| compound | symmetry | case | functional | result |
|---|---|---|---|---|
| potassium calcium telluride (K2CaTe2) | I41/acd | - | r²SCAN+rVV10 | volume per atom 41.8 Å³ per atom |
| lithium aluminum boride (LiAlB4) | P6/mmm | - | r2SCAN | mass per unit volume 2.47 g cm⁻³; decomposition energy ΔEd (compound minus competing phases) 66 meV/atom; atomization energy per atom 5.13 eV/atom; electronic density of states at the Fermi level N(EF) 0.19 per eV per atom |
| MgIn2SiP4 | I-42m | carriers: electrons | PBEsol, with HSE06's band energies | share of electron resistivity from LA and TA phonon scattering (nearest 5%) 5 %; n-type density-of-states effective mass from HSE06 bands 0.41 m_0 |
| tungsten oxide (WO2) | P212121 | - | r²SCAN+U | K0 246 GPa |